* titanium digermanide (TiGe2) in Cmcm, (041) facet: GGA-PBEsol work function Φ 4.6 eV
* GaC2H6TeI in P1: r2SCAN+rVV10 ρ_calc 3.41 g/cm³, energy above the convex hull of competing phases 23 meV atom⁻¹, crystal binding energy relative to isolated atoms 3.59 eV atom⁻¹
* Sr3Ca3Sc2Ir2O12 in R32, (10-11) facet: r2SCAN meta-GGA (remark: may be polar) E_surf 1.5 J/m^2
* Hf9Si8N16 in P63/mcm, (0001) facet: r2SCAN meta-GGA r2SCAN E_ads(H2O, molecular) -0.15 eV